DFT results

According to scalar-relativistic r2SCAN, a two-atom system of uncharged K and Kr in free space (spin-polarized (unrestricted), lowest state found) has a net number of unpaired spins at a separation of 0.6 Å of 1, a net number of unpaired spins at a separation of 0.7 Å of 1, a net number of unpaired spins at a separation of 0.8 Å of 1, a net number of unpaired spins at a separation of 0.9 Å of 1, a net number of unpaired spins at a separation of 1 Å of 3 and a net number of unpaired spins at a separation of 1.1 Å of 3.
At the PBEsol + Landauer transport level, the Cl-decorated bcc Mo Σ11(332)[1-10] symmetric tilt GB (solute in interstitial positions, 4.3 per nm² of boundary area) (remark: the same calculation in r2SCAN missed its lab check on pure metals' clean boundaries; may not be converged) shows a Δγ_GB (specific resistance change from the clean GB) of 0.070 fΩ m², a RA of 0.956 fΩ m², a mean electron reflectivity of 54.3 % and a Landauer–Büttiker conductance per unit area of 0.5685 ×10¹⁵ S/m².
At the ωB97X-D3(BJ) level, gaseous SnHI (name: hydridoiodotin) shows a stockholder (Hirshfeld) charge on Sn of 0.32 e, a stockholder (Hirshfeld) charge on H of -0.13 e and a stockholder (Hirshfeld) charge on I of -0.19 e.
According to HSE06 + Boltzmann transport with a constant mean free path, MgPd5P (P4/mmm) (r2SCAN structure) (remark: not checked against measurements) has an orbital contribution to the transverse MR ratio (3-axis avg., B·λ = 100 T·nm) of 1.4 %, an orbital contribution to the transverse MR ratio (3-axis avg., B·λ = 1000 T·nm) of 33 %, an orbital Δρ_∥/ρ_0 averaged over three axes at Bℓ = 100 T·nm of 0.48 % and an orbital Δρ_∥/ρ_0 averaged over three axes at Bℓ = 1000 T·nm of 9.7 %.
According to ωB97M-V/SMD//B3LYP-D4, the aqueous cleavage of the Si-Si bond of SiF-Si across the dimer of a nine-atom cage cut from Si(100) and capped with H (a cluster model of silicon) by water (direct mechanism in pure water, no adduct, 3 extra explicit H2O) (remark: this method missed its lab check) has an E_el(reactant complex) − E_el(separated reactants) of -24.1 kJ/mol, an electronic energy of the first transition state relative to the separated reactants (Si-O forms, Si-Si breaks and H transfer) of 32.8 kJ/mol, an E_el(INT, bond broken, new group on the center) − E_el(separated reactants) of 13.3 kJ/mol, an electronic energy of the second saddle point (2 H transferred) relative to the separated-reactant asymptote of 32.4 kJ/mol and an electronic energy of the product complex relative to the isolated reactants of -117.1 kJ/mol.
At the transition-state theory on RPBE//r2SCAN+rVV10 level, the reaction SiH2Cl* → SiH2* + Cl* (decomposition of an adsorbed fragment; the group's Cl moves to a surface Si atom that is three or more bonds from its site, and its Si atom bonds to a surface Ge atom that is two bonds from its site) at the two atoms of one dimer (Si-SiH2Cl and Si-Cl) on otherwise clean Si₀.₅Ge₀.₅(001)-(2×1) coherently strained to Si (−2.0% strain) (lateral cell area of 2.36 nm²) (remark: r2SCAN+rVV10 missed its lab check on barriers; a state with two lone dangling bonds may have a lower, spin-polarized form; one random arrangement of the alloy; the reference surface relaxed to a lower form) shows a log10 of the rate constant in s⁻¹ at 400 °C of 4.1, a log10 of the rate constant in s⁻¹ at 600 °C of 5.9, a log10 of the rate constant in s⁻¹ at 800 °C of 7.0 and a log10 of the rate constant in s⁻¹ at 1000 °C of 7.8.
At the r2SCAN+rVV10 level, ZrO₂ in the polar orthorhombic Pca2_1 structure with Gd replacing 12.5% and Si replacing 6.25% of the cations, charge-balanced by vacancies on 3.12% of the O sites (unstressed, disorder represented by a single Zr₂₆Gd₄Si₂O₆₂ quasirandom cell) (remark: the polar phase is strongly distorted) shows a mean Born dynamical charge of Gd of 4.05 e, a mean Born dynamical charge of Zr of 5.30 e, a mean Born dynamical charge of Si of 3.89 e and a mean Born dynamical charge of O of -2.61 e.
At the rev-vdW-DF2 level, the band of the bend of OH bonded to two Al (the 2nd highest in wavenumber of 3 such; 2 modes per cell) at the reacting site before the step O-H* + SiMe3(NMe2) → O-SiMe3* + HNMe2 on hydroxylated α-Al₂O₃(0001) (15.3 bridging OH/nm²) (A_cell = 1.4 nm²) (remark: such values missed their lab check in r2SCAN+rVV10; less sure, as it couples to atoms that were held) shows an intensity-weighted centroid of the harmonic frequencies of 791 cm-1.
At the r2SCAN-D4//ωB97X-D3(BJ) level, the gas-phase dissociative electron attachment e⁻ + PMe3 → PMe2⁻ + CH3 (remark: not checked against measurements) shows a thermochemical onset at 0 K of 2.36 eV.
At the r2SCAN level, an O atom (bonded to 1 In and 2 Ga; 2.78 Å from the defect) at an O vacancy (charge +2; the missing O was bonded to 3 In; nearest metals In at 2.2 Å, In at 2.5 Å, Ga at 2.7 Å, Zn at 2.7 Å and Zn at 2.8 Å) in In-Ga-Zn oxide (amorphous, 2:1:1 metal atomic ratio) (remark: not checked against measurements; a learned potential made the glass; includes a lasting rearrangement of the glass; without the cell's charged background, about 0.2 eV higher per unit of positive charge; with the core hole its sign may differ) shows an O 1s XPS binding energy shift (initial-state approximation) referenced to the mean of all O sites in the defect-free film of 0.21 eV and an O 1s BE shift (initial state only, same atom, defective minus pristine) of 0.35 eV.
According to HSE06 on r2SCAN geometries, an In atom (bonded to 5 O; to 6 O without the defect; 3.95 Å from the defect) at interstitial H (charge -1; as a hydroxyl; nearest metals In at 2.7 Å, In at 2.8 Å, In at 2.9 Å, In at 3.0 Å and Zn at 3.1 Å) in amorphous In-Ga-Zn oxide (In:Ga:Zn = 3:1:1) (remark: such values missed their lab check, which had only other elements; a learned potential made the glass; metals trap two of the electrons, and in HSE06 such forms are almost never as stable as charge +1; includes a lasting rearrangement of the glass) has a ¹¹⁵In nuclear quadrupole coupling constant (C_Q) of 167 MHz.
At the HSE06 on r2SCAN geometries level, a Ga atom (bonded to 4 O; 3.57 Å from the defect) at an O vacancy holding two H (charge +2; as one H on metal and a hydroxyl; the missing O was bonded to 1 In and 2 Ga; nearest metals Ga at 1.6 Å, Ga at 2.0 Å, In at 2.6 Å, Ga at 3.2 Å and Ga at 3.3 Å) in In-Ga-Zn oxide (amorphous, 1:4:1 metal atomic ratio) (remark: such values missed their lab check; a learned potential made the glass) shows a ⁷¹Ga quadrupole coupling constant (C_Q) of 14.7 MHz.